LDA run on rock-salt HgTe (space group Fm-3m), started as rocksalt (remark: doubtful: it includes the strain energy of another functional's geometry) finished: relative energy vs. the P3121 polymorph = -6.99 meV per atom
r2SCAN run on anatase titanium dioxide (space group I41/amd) (remark: doubtful: it includes the strain energy of another functional's geometry) finished: relative energy vs. the P3121 polymorph = -152.7 meV per atom
MS2 run on tiemannite (mercury selenide) (remark: doubtful: it includes the strain energy of another functional's geometry) finished: relative energy vs. the P3121 polymorph = -109.2 meV per atom
PBE+D3(BJ) run on trigonal Se (space group P3221) finished: relative energy vs. the P3121 polymorph = 0.00 meV per atom
PBE run on AlNO4 (space group I-4) (remark: doubtful: it includes the strain energy of another functional's geometry) finished: relative energy vs. the P3121 polymorph = -51.26 meV per atom
rigid-ion Morse (force field) run on fluorite-type SiO2 (space group Fm-3m) finished: relative energy vs. the P3121 polymorph = 1207 meV per atom
PBEsol run on beta-quartz-type beryllium fluoride (remark: doubtful: it includes the strain energy of another functional's geometry) finished: relative energy vs. the P3121 polymorph = 2.74 meV per atom